According to r²SCAN+rVV10, the initially clean α-MoO3(010) surface with 1.5 O atoms per nm² each replaced by 2 F (A = 1.29 nm² per surface cell) (remark: the slab may be too thin) has a vacuum level offset between the modified and unmodified surfaces (modified minus unmodified), referenced to the bulk-like region of the slab of -0.08 eV. According to rev-vdW-DF2//r²SCAN+rVV10, (0001)-oriented α-quartz SiO2 taken from a bare surface of siloxane bridges to a loading of 3.5 adsorbed HF per nm² (A = 1.44 nm² per surface cell) (remark: a rebuilt layer, which a real surface needn't reach) has a vacuum level offset between the modified and unmodified surfaces (modified minus unmodified), referenced to the bulk-like region of the slab of -0.36 eV. At the r²SCAN+rVV10 level, initially bare wurtzite ZnO(10-10) after substituting 2 Cl for each of 3.0 O per nm² (A = 1.34 nm² per surface cell) (remark: a rebuilt layer, which a real surface needn't reach) shows a vacuum level offset between the modified and unmodified surfaces (modified minus unmodified), referenced to the bulk-like region of the slab of 0.45 eV. According to HSE06//r²SCAN+rVV10, initially bare Si0.5Ge0.5(100), with buckled dimers (p(2×2)), after adsorbing 1.6 Br per nm² (A = 1.23 nm² per surface cell) (remark: one random arrangement of the alloy; r2SCAN+rVV10 missed its lab check on level shifts) has a vacuum level offset between the modified and unmodified surfaces (modified minus unmodified), referenced to the bulk-like region of the slab of 0.38 eV. According to rev-vdW-DF2//r²SCAN+rVV10, hydroxylated monoclinic HfO2(001) with a bridging OH coverage of 7.6 per nm², in which 0.9 OH per nm² have been replaced by Cl (A = 1.05 nm² per surface cell) has a vacuum level offset between the modified and unmodified surfaces (modified minus unmodified), referenced to the bulk-like region of the slab of 0.32 eV. According to rev-vdW-DF2//r²SCAN+rVV10, AlN(10-10), with one OH on each top Al and one H on each top N, after adsorbing 1.1 HF per nm² (A = 0.93 nm² per surface cell) (remark: a rebuilt layer, which a real surface needn't reach; the starting surface has a lower form) has a vacuum level offset between the modified and unmodified surfaces (modified minus unmodified), referenced to the bulk-like region of the slab of -0.84 eV. At the rev-vdW-DF2//r²SCAN+rVV10 level, single-layer MoS2 after substitution of 5.7 S/nm² by O (A = 1.40 nm² per surface cell) shows a vacuum level offset between the modified and unmodified surfaces (modified minus unmodified), referenced to the bulk-like region of the slab of 0.61 eV. At the rev-vdW-DF2//r²SCAN+rVV10 level, Si(100)-(2×1), with one H on each dimer atom, after replacing 1.7 H per nm² by I (1.18 nm² cell) (remark: r2SCAN+rVV10 missed its lab check on level shifts) shows a vacuum level offset between the modified and unmodified surfaces (modified minus unmodified), referenced to the bulk-like region of the slab of 0.32 eV. According to rev-vdW-DF2//r²SCAN+rVV10, GaN(0001), with OH on three in four of the top Ga atoms and H2O on the rest, after adsorbing 1.0 HF per nm² (1.05 nm² cell) (remark: the polar slab has an unscreened field; the starting surface has a lower form) has a vacuum level offset between the modified and unmodified surfaces (modified minus unmodified), referenced to the bulk-like region of the slab of 0.11 eV. According to r²SCAN+rVV10, initially bare bixbyite Y2O3(111), after replacing 4.6 O per nm² by 2 Cl each (1.94 nm² cell) (remark: a rebuilt layer, which a real surface needn't reach) has a vacuum level offset between the modified and unmodified surfaces (modified minus unmodified), referenced to the bulk-like region of the slab of 1.29 eV. At the rev-vdW-DF2//r²SCAN+rVV10 level, structurally rearranged fluorine-bearing amorphous Al2O3 with 5.4 oxygen atoms per square nanometer each replaced by 2 F (A = 1.11 nm² per surface cell) (remark: a rebuilt layer, which a real surface needn't reach; one patch of a glass that a learned potential made) shows a vacuum level offset between the modified and unmodified surfaces (modified minus unmodified), referenced to the bulk-like region of the slab of -0.21 eV. At the rev-vdW-DF2//r²SCAN+rVV10 level, initially bare Ge(100), with buckled dimers (p(2×2)), after adsorbing 6.3 H per nm² (1.28 nm² cell) (remark: r2SCAN+rVV10 missed its lab check on level shifts) shows a vacuum level offset between the modified and unmodified surfaces (modified minus unmodified), referenced to the bulk-like region of the slab of -0.07 eV. At the HSE06//r²SCAN+rVV10 level, a rearranged NH2- and NH-terminated amorphous Si3N4 surface at an adsorbed HCl coverage of 5.2 nm⁻² (A = 1.16 nm² per surface cell) (remark: a rebuilt layer, which a real surface needn't reach; one patch of a glass that a learned potential made) shows a vacuum level offset between the modified and unmodified surfaces (modified minus unmodified), referenced to the bulk-like region of the slab of 0.69 eV. According to RPBE//r²SCAN+rVV10, bromine-modified amorphous InGaZnO4 (bare starting surface, 0.9 substitutions/nm², each replacing one O with 2 Br) (A = 1.16 nm² per surface cell) (remark: one patch of a glass that a learned potential made) has a vacuum level offset between the modified and unmodified surfaces (modified minus unmodified), referenced to the bulk-like region of the slab of 0.12 eV. At the RPBE//r²SCAN+rVV10 level, an originally bare rutile-type SnO2(110) slab with 7.0 O nm⁻² removed and 2 Cl added in place of each (A = 1.29 nm² per surface cell) (remark: a rebuilt layer, which a real surface needn't reach; sensitive to the slab's thickness) shows a vacuum level offset between the modified and unmodified surfaces (modified minus unmodified), referenced to the bulk-like region of the slab of 0.65 eV. According to r²SCAN+rVV10, 4H-SiC(0001), with one H on each top Si atom, after adsorbing 1.0 HF per nm² (A = 0.98 nm² per surface cell) (remark: a rebuilt layer, which a real surface needn't reach; on the hexagonally stacked one of this polytype's two terraces; this method missed its lab check on level shifts) has a vacuum level offset between the modified and unmodified surfaces (modified minus unmodified), referenced to the bulk-like region of the slab of 0.10 eV. At the HSE06//r²SCAN+rVV10 level, initially bare rutile TiO2(110), after adsorbing 1.7 HCl per nm² (1.15 nm² cell) (remark: sensitive to the slab's thickness) shows a vacuum level offset between the modified and unmodified surfaces (modified minus unmodified), referenced to the bulk-like region of the slab of 0.23 eV. According to RPBE//r²SCAN+rVV10, HBr-adsorbed InP(110) (surface density 8.2 HBr nm⁻², no preadsorbed species) (A = 1.47 nm² per surface cell) (remark: a rebuilt layer, which a real surface needn't reach; r2SCAN+rVV10 missed its lab check on level shifts) has a vacuum level offset between the modified and unmodified surfaces (modified minus unmodified), referenced to the bulk-like region of the slab of 0.33 eV. According to HSE06//r²SCAN+rVV10, hydroxylated β-Ga2O3(010) (terminal OH: 5.8 nm⁻², bridging OH: 5.8 nm⁻²) after 0.7 OH → Cl substitutions per nm² (A = 1.37 nm² per surface cell) has a vacuum level offset between the modified and unmodified surfaces (modified minus unmodified), referenced to the bulk-like region of the slab of 0.33 eV. According to r²SCAN+rVV10, HF-adsorbed GaAs(110) (surface density 0.7 HF nm⁻², no preadsorbed species) (A = 1.35 nm² per surface cell) (remark: this method missed its lab check on level shifts) has a vacuum level offset between the modified and unmodified surfaces (modified minus unmodified), referenced to the bulk-like region of the slab of 0.21 eV. At the r²SCAN+rVV10 level, hydroxylated bixbyite In2O3(111), with 3.4 bridging OH per nm², after adsorbing 0.6 HCl per nm² (1.78 nm² cell) (remark: a rebuilt layer, which a real surface needn't reach) shows a vacuum level offset between the modified and unmodified surfaces (modified minus unmodified), referenced to the bulk-like region of the slab of 0.37 eV. According to HSE06//r²SCAN+rVV10, HCl-adsorbed MgO(100) (surface density 2.8 HCl nm⁻², no preadsorbed species) (A = 1.41 nm² per surface cell) (remark: a rebuilt layer, which a real surface needn't reach) has a vacuum level offset between the modified and unmodified surfaces (modified minus unmodified), referenced to the bulk-like region of the slab of 1.70 eV.